Calculated properties

Calculations on Be on In's site next to O on P's site in zinc-blende InP (F-43m) (charge 0, C3v symmetry, local vibrational mode: the 6th highest of 8, in a phonon gap) with r²SCAN yield a fractional contribution of the defect's beryllium atom to the kinetic energy of the mode of 0.24, a maximum kinetic energy distribution (KED) fraction among the 3 phosphorus atoms 2.17 Å from the defect's beryllium of 0.18, a 2nd largest fractional contribution to the mode kinetic energy among the 3 P neighbours 2.17 Å away from the Be of the defect of 0.17, a kinetic energy fraction of the mode localised on the 3rd largest contributor of the 3 P neighbours at 2.17 Å from the defect Be of 0.17, a fractional contribution of the defect's oxygen atom to the kinetic energy of the mode of 0.04 and an angular deviation from ⟨111⟩ of the motion of the beryllium atom in the defect of 0 degrees.
With r2SCAN+rVV10, we obtain for ZrO2 in the tetragonal P42/nmc structure with Tb replacing 12.5% of the cations, charge-balanced by vacancies on 3.12% of the O sites (stress-free, one quasi-random Zr28Tb4O62 cell) a density of 6.377 g/cm³ and an effective frequency of the polar phonons of 239 cm⁻¹.
Calculations on the band of the bend of OH bonded to Si (mixed with the Si-O stretch of OH bonded to Si; motion of the slab's own bonds; the lower in wavenumber of 2 such; 2 modes per cell) at the reacting site after the step O-SiMe3* + AlCl3 → O-AlCl2* + SiMe3Cl (earlier: SiMe3(NMe2) binds at O-H and loses NMe2 as HNMe2) on α-cristobalite SiO2(101) with 4.9 single silanols per nm² (1.6 nm² cell) with rev-vdW-DF2 (remark: such values missed their lab check in r2SCAN+rVV10; the product may have lower forms) yield an intensity-weighted harmonic frequency ΣI_iω_i/ΣI_i of 857 cm⁻¹.
Calculations on the point defect Au_Hf in hafnon (HfSiO4) with DD-RSH-CAM (remark: the carriers may be the host's own; a charge may not be stable; a further charge may be stable) yield a maximum stable charge state, q_max of 3 e.
Calculations on an O atom (bonded to 2 Ga and 1 Zn; 2.68 Å from the defect) at an O vacancy holding two H (charge 0; as two H on metals; the missing O was bonded to 3 Ga; nearest metals Ga at 1.7 Å, Ga at 1.9 Å, Ga at 2.3 Å, Ga at 3.3 Å and Ga at 3.4 Å) in amorphous Ga-Zn oxide (Ga:Zn = 5:1) with r²SCAN (remark: not checked against measurements; a learned potential made the glass; with the core hole its sign may differ) yield an initial-state O 1s core-level binding energy shift relative to the O average in the defect-free film of 0.29 eV and a defect-induced initial-state shift in the O 1s binding energy of the same atom of 0.09 eV.
With r²SCAN, we obtain for an unsupported (0001) film with a thickness of 1.08 nm, made of Os (P63/mmc, #194) (5 atomic layers, with 7.7 N atoms/nm² adsorbed in an ordered layer on the top face, 300 K, current along [1-100]) (remark: not checked against measurements) a Sharvin conductance per unit width with E_F shifted by -0.2 eV of 15.4 G₀/nm, a Sharvin conductance per unit width with E_F shifted by -0.1 eV of 16.3 G₀/nm, a Sharvin conductance per unit width with E_F shifted by +0.1 eV of 16.8 G₀/nm and a Sharvin conductance per unit width with E_F shifted by +0.2 eV of 16.4 G₀/nm.
With optB88-vdW//rev-vdW-DF2, we obtain for the reaction Al(N(CH3)2)* + H* → Al* + HN(CH3)2* on Al/Cu-terminated η2-CuAl(001) (axes b < c < a) (remark: the same calculation in rev-vdW-DF2 missed its lab check; the saddle is only one stage's, and another may be higher; a lower path, on which other bonds change too, may exist; DFT didn't follow the whole path) an E_a relative to separately adsorbed reactants of 1.70 eV.
Calculations on wurtzite GaN with 8.33% In on the cation sublattice ((0001) film at +2% biaxial strain, one quasi-random Ga44In4N48 cell, lowest unconstrained path found for polarization reversal in 48 formula units) with GGA-PBEsol (remark: not checked against measurements) yield a polarization switching barrier of 100.1 meV per formula unit.
Calculations on the second transition state for H3PO4-assisted hydrolysis of the Si–N bond in the silicon nitride cluster model SiF3-NHSi(OH)3 in aqueous solution (3 further explicit waters, etchant at 1 mol/L, associative path; at this point: H transfer) with ωB97M-V/SMD//B3LYP-D4 yield a Si-N Wiberg bond order (bond to the leaving group) of 0.65, a net atomic charge of the silicon centre from intrinsic atomic orbitals of 1.99 e and an IAO charge on the leaving N of -1.13 e.
With r2SCAN+rVV10, we obtain for free-standing wz-AlN(11-20) (bulk space group P6_3mc, thickness of 10 cation layers) (with 4 H2O taken up on each face per 27 Å² cell) (remark: not checked against measurements) a ΔE vs. bulk WZ (P63mc) + free H2O at 0 K of -455.5 meV per cation.
With GGA-PBEsol, we obtain for the band of the C-N stretch of NH bonded to C and Si (mixed with the rock of CH3 bonded to C; Si-N stretch of NH bonded to C and Si; one mode per cell) at the reacting site before the step O-SiH2(NHtBu)* + H2O → O-SiH2(OH)* + tBuNH2 (earlier: SiH2(NHtBu)2 binds at O-H and loses NHtBu as tBuNH2) on amorphous InGaZnO4 with 6.9 OH/nm² (1.2 nm² cell) (remark: one small patch, and a learned potential made the glass) a mean bond distance of the stretching bonds of 1.483 angstrom.
Calculations on an In atom (neighbours O at 2.10, 2.11, 2.12 and 2.16 Å; H at 1.99 Å; nearest metal In at 3.09 Å; 1.99 Å from the defect) at an O vacancy holding two H (charge 0; as two H on metals; the missing O was bonded to 4 In; nearest metals In at 2.0 Å, In at 2.2 Å, In at 2.3 Å, In at 2.4 Å and In at 3.3 Å) in In2O3 with an amorphous structure with r²SCAN (remark: not checked against measurements; a learned potential made the glass; with the core hole its sign may differ) yield an initial-state In 1s core-level binding energy shift relative to the In average in the defect-free film of 0.49 eV and a defect-induced initial-state shift in the In 1s binding energy of the same atom of 0.23 eV.
Calculations on a parallel MgBr2 on SnSe2 bilayer at the 50% point between AbC AbC and AbC BcA stacking (sites lettered from the bottom, anions in capitals, strained to a common lattice) with HSE06-D3(BJ) on r2SCAN+rVV10 geometries (remark: not checked against measurements; sensitive to the layer spacing, which this method didn't relax) yield a stacking energy relative to AbC AbC of 20.12 meV per unit cell.
With RPBE//r2SCAN+rVV10, we obtain for the reaction SiH3(NiPr2) → SiH3* + NiPr2* (dissociative adsorption) on uncovered rutile TiO2(110) (1.15 nm² cell) (remark: r2SCAN+rVV10 missed its lab check on barriers; sensitive to the slab's thickness) an activation energy with respect to the adsorbed reactant of 1.95 eV, a TS energy vs. separated reactants of 2.25 eV, a reverse reaction barrier of 1.78 eV and a maximum uphill energy along the reaction pathway, from any state to any later one of 2.25 eV.
Calculations on Mn in place of one Ru atom 2.3 Å below the Ru(10-11) surface with RPBE on rescaled rev-vdW-DF2 geometries (remark: the same calculation in rev-vdW-DF2 missed its lab check on pure metals) yield an energy of substituting a free manganese atom for ruthenium, with the removed atom going to solid ruthenium of -3.32 eV and an E_seg (vs. equivalent site 4.4 Å deep, negative when this site is preferred) of -0.11 eV.
With ωB97M-V//r2SCAN+rVV10, we obtain for the reaction Hf(Me2amd)2* + 2 F* → Hf vacancy + HfF2(Me2amd)2(g) (Me2amd = N,N'-dimethylacetamidinate) at a top Hf atom (originally bonded to 6 F) on amorphous HfF4 (1.39 nm² cell) (remark: not checked against measurements; a state may be metastable; one site of one small amorphous model) a desorption energy (E_des) of the etch product of 3.61 eV.
With r2SCAN + Kubo-Greenwood on PBEsol geometries, we obtain for randomly distributed Ge_W substitutional defects in W (Im-3m, #229) (6.0 per 100 lattice sites, atoms at rest, averaged over directions) (remark: spin-orbit coupling, which is left out, would probably raise it) a residual electrical resistivity of 76.0 uOhm cm and a residual resistivity per unit defect concentration of 13 μΩ cm per % of sites.
With r2SCAN-D4//ωB97X-D3(BJ), we obtain for the gas-phase dissociative electron attachment e⁻ + YCl2(OSiMe3) → YCl(OSiMe3) + Cl⁻ (remark: not checked against measurements) a thermochemical reaction threshold ΔE(0 K) of 1.71 eV.
With r2SCAN+rVV10, we obtain for the ligand transfer F* + Zn(C2H5)2 → C2H5* + ZnF(C2H5), which hands C2H5 to a top Al atom (originally bonded to 4 F and 2 O) on amorphous AlOF (1.39 nm² cell) (remark: one site of one small amorphous model; the ligand ends on another atom; the starting site has a lower form) a change in zero-point energy from the separated reactants to the separated products of -0.02 eV.
With B2GP-PLYP-D3(BJ)//ωB97X-D3(BJ), we obtain for the gas-phase dissociative ionization e⁻ + Pt(CO)2(thf) → Pt(CO)2 + THF⁺ + 2 e⁻ (thf: tetrahydrofuran) (remark: not checked against measurements) a thermochemical reaction threshold ΔE(0 K) of 9.71 eV.
Calculations on the Σ7 (321)[-111] symmetric tilt grain boundary in fcc Cu (pulled along its normal at 0 K with the lateral lattice held, 50-site bicrystal 4.4 Å across at its narrowest with boundaries 12 Å apart, 450 eV cutoff, strain counted from the clean bicrystal's length, tension positive) with RPBE (remark: not fully relaxed) yield a tensile stress at 15.75% strain of 8.6 GPa, a tensile stress at 16.5% strain of 8.5 GPa, a tensile stress at 18% strain of 8.1 GPa, a tensile stress at 21% strain of 8.6 GPa and a tensile stress at 24% strain of 8.2 GPa.
Calculations on K on Al's site in GaAlSb2 (P-4m2) (an ordered alloy) with DD-RSH-CAM yield a shortest K–Sb bond length, q = 0 of 3.01 angstrom, a K displacement from the ideal lattice site, charge state 0 of 1.33 angstrom, a shortest K–Sb bond length, q = -1 of 3.00 angstrom, a K displacement from the ideal lattice site, charge state -1 of 1.15 angstrom, a shortest K–Sb bond length, q = -2 of 3.08 angstrom and a K displacement from the ideal lattice site, charge state -2 of 1.23 angstrom.
With HSE06 on r2SCAN geometries, we obtain for a Ga atom (bonded to 4 O; to 5 O without the defect; 2.45 Å from the defect) at an O vacancy (charge +2; the missing O was bonded to 3 Ga and 1 Zn; nearest metals Ga at 2.4 Å, Ga at 2.4 Å, Ga at 2.5 Å, Zn at 2.7 Å and Zn at 3.0 Å) in amorphous Ga-Zn mixed oxide with a molar Ga-to-Zn ratio of 2:1 (remark: such values missed their lab check; a learned potential made the glass; includes a lasting rearrangement of the glass) a ⁷¹Ga quadrupole coupling constant (C_Q) of 15.5 MHz.
With r²SCAN, we obtain for a nearest-neighbor Re_W–H_i pair in 2H-WSe2 (2H polytype, at the measured lattice, charge +1, C2v symmetry, local vibrational mode: the highest of 3) a harmonic wavenumber ν̃ of 1430 cm⁻¹, a harmonic mode frequency ω (72-site supercell, Brillouin zone sampled at one point) of 1399 cm⁻¹ and a harmonic frequency with the defect's H replaced by D of 1014 cm⁻¹.
Calculations on the point defect Mn_Al in sapphire (Al2O3) (charge 0, spin 2, about C1 symmetry, nucleus: Mn with 6 O at 1.88 to 2.08 Å, part of the defect and with the most spin) with r2SCAN on HSE06 geometries yield an integrated spin magnetization in the atom's Voronoi volume of 3.683 electrons.
With r2SCAN+rVV10, we obtain for Ba-doped antipolar orthorhombic Pbca Hf0.5Zr0.5O2 with 3.12% Ba on the cation sites and 1.56% charge-compensating O vacancies on the O sites (clamped to the polar phase's (001) plane at 0% biaxial strain, in its own lowest orientation, one quasi-random Zr16Hf15BaO63 cell) a V per cation of 33.81 Å^3 and a σ_∥ (mean in-plane stress, tensile positive) of 1.5 GPa.
With r2SCAN ΔSCF, we obtain for an O atom (neighbours Zn at 2.05 Å (which has 4 O), In at 2.08 Å (5 O), In at 2.13 Å (5 O), Zn at 2.21 Å (4 O); 2.48 Å from the defect) at an O vacancy (charge +2; the missing O was bonded to 2 In and 1 Zn; nearest metals Zn at 2.2 Å, In at 2.3 Å, In at 2.4 Å, Zn at 2.7 Å and In at 3.0 Å) in amorphous phase of In-Ga-Zn-O with 3:1:2 cation stoichiometry (remark: not checked against measurements; a learned potential made the glass; includes a lasting rearrangement of the glass; without the cell's charged background, about 0.2 eV higher per unit of positive charge) an O 1s XPS binding energy shift vs. the mean over O atoms in the defect-free film of 0.12 eV.
Calculations on H interstitial close to the Si(111)/Si3N4 interface (3.1 Å into the amorphous Si3N4 from interface 2, bonded to 2 Si at charge +1, bonded to 1 Si at charge -1) with TASK (remark: one site in one model; one charge is only metastable; includes a wider rearrangement of the stack; the H stays a proton, with its electrons on the stack's own atoms; not converged with the cell's size; the same calculation in HSE06 missed its lab check) yield a thermodynamic charge-state transition energy (+1/0) from the top of the silicon valence band of 1.59 eV.
Calculations on a nearest-neighbor Ca_Ga–F_i pair in GaN (charge -1, C1 symmetry, local vibrational mode: the 2nd highest of 9, mostly of atoms other than the defect's F) with r²SCAN (remark: may lie within the host's longitudinal optical band) yield a harmonic wavenumber ν̃ of 785 cm⁻¹ and a harmonic LVM frequency for ¹⁵N instead of ¹⁴N at one nitrogen located 2.33 Å from the defect fluorine of 765 cm⁻¹.
With DLPNO-CCSD(T)/CBS//B3LYP-D4 plus ωB97M-V/SMD solvation, we obtain for the cleavage of the Si–O bond by H3PO4 in water for the Si(OH)3-OSiH3 cluster model of SiO2 (no further explicit waters, etchant at 1 mol/L, associative path) (remark: this method missed its lab check; in ωB97M-V/SMD it lies below a neighboring minimum, so is no barrier from that side) a ΔG_TS2 relative to the free reactants (Si-O breaking, T = 25 °C) of 61.1 kJ/mol.
Calculations on Ta on Hf's site next to interstitial H in monoclinic HfO2 (P21/c) (charge -1, spin 1/2, about C1 symmetry, nucleus: Hf with 7 O at 2.01 to 2.28 Å, 3.9 Å from the atom with the most spin) with r2SCAN on HSE06 geometries (remark: hardly checked against measurements for such a metal; the isotropic part lacks core polarization) yield an isotropic component of the ¹⁷⁷Hf hyperfine tensor of 6.33 MHz and a dipolar ¹⁷⁷Hf hyperfine coupling constant T (A∥ = a_iso + 2T) of 0.36 MHz.
Calculations on the reaction Cu(hfac)2* → Cu(CF3C(O)CC(CF3)O)(hfac)* + H* on Al-terminated θ-CuAl2(001) precovered with 10.9 H per nm² (1.83 nm² cell, hfac: hexafluoroacetylacetonate) with harmonic transition-state theory on r2SCAN+rVV10//rev-vdW-DF2 (remark: the same calculation in rev-vdW-DF2 missed its lab check on clean surfaces' barriers; the barrier may be too high, as the path starts above the reactants' lowest state; the surface itself rearranges; the layer rearranges into a higher form than its reference, and a lower one may exist; a lower path, on which other bonds change too, may exist; may be too fast, as any rise to the separated fragments isn't counted; further bonds break past the saddle) yield a log₁₀ of the reaction probability per gas-surface collision at 300 °C, without blocking by the layer of 0.0.